First-principles data

Formula, Symmetry, Functional, Result
MgZn2Al2, I4/mmm, r²SCAN, abs(CQ) for Zn 18.3 MHz; highest Zn NQR frequency 5.49 MHz; aluminum electric field gradient (Vzz) 0.03 ×10²¹ V/m²
Sr2TiMoO6, Pmmm, r2SCAN+U, abs(CQ) for Ti 13.7 MHz; highest Ti NQR frequency 2.75 MHz
MgIr4Zn2Ge, P4/mmm, r²SCAN, abs(CQ) for Ge 3.48 MHz; highest Ge NQR frequency 0.580 MHz
Cs2Sn3Sb2S10, P21/c, r2SCAN+rVV10, abs(CQ) for Sb 353 MHz; highest Sb NQR frequency 104 MHz
Zr2TaPd9, P4/mmm, r²SCAN, abs(CQ) for Ta 435 MHz; highest Ta NQR frequency 93.2 MHz
BaCaZnO3, Cmcm, r²SCAN, abs(CQ) for Ca 1.72 MHz; highest Ca NQR frequency 0.355 MHz; zinc electric field gradient (Vzz) -5.32 ×10²¹ V/m²; Zn-site field-gradient asymmetry parameter 0.13; abs(CQ) for Zn 15.7 MHz; highest Zn NQR frequency 4.69 MHz
MgAu8Al2, P-1, r²SCAN, abs(CQ) for Al 2.96 MHz; highest Al NQR frequency 0.835 MHz
Ba4SrInAl5, P-6m2, r²SCAN, abs(CQ) for In 60.8 MHz; highest In NQR frequency 10.1 MHz
NH4Ni(HCO2)Cl2, C2/c, r2SCAN+U+rVV10, abs(CQ) for O 6.72 MHz; highest O NQR frequency 1.84 MHz; chlorine electric field gradient (Vzz) -7.03 ×10²¹ V/m²; Cl-site field-gradient asymmetry parameter 0.21; abs(CQ) for Cl 13.9 MHz; highest Cl NQR frequency 6.99 MHz
Mg8Pd2Al, C2/m, r²SCAN, abs(CQ) for Al 3.44 MHz; highest Al NQR frequency 1.03 MHz
C12H20Ge2O2, P21/c, r2SCAN+rVV10, abs(CQ) for O 12.1 MHz; highest O NQR frequency 3.52 MHz
K3LuAs2, Ibam, r2SCAN+rVV10, abs(CQ) for As 37.0 MHz; highest As NQR frequency 18.5 MHz
AgSi2BO6, C2/c, r²SCAN, abs(CQ) for B 0.344 MHz; highest B NQR frequency 0.189 MHz
SrZnAl, Cmce, r²SCAN, abs(CQ) for Zn 26.6 MHz; highest Zn NQR frequency 7.95 MHz; aluminum electric field gradient (Vzz) 2.59 ×10²¹ V/m²; Al-site field-gradient asymmetry parameter 0.07; abs(CQ) for Al 9.18 MHz; highest Al NQR frequency 2.75 MHz
CsAlMo2O8, P-3m1, r²SCAN, abs(CQ) for Al 0.070 MHz; highest Al NQR frequency 0.021 MHz; molybdenum electric field gradient (Vzz) 3.25 ×10²¹ V/m²; Mo-site field-gradient asymmetry parameter 0.00; abs(CQ) for Mo 1.73 MHz; highest Mo NQR frequency 0.519 MHz
CaMg(AsO4)F, C2/c, r²SCAN, abs(CQ) for Mg 6.26 MHz; highest Mg NQR frequency 1.77 MHz; arsenic electric field gradient (Vzz) 1.35 ×10²¹ V/m²; As-site field-gradient asymmetry parameter 0.90; abs(CQ) for As 10.2 MHz; highest As NQR frequency 5.74 MHz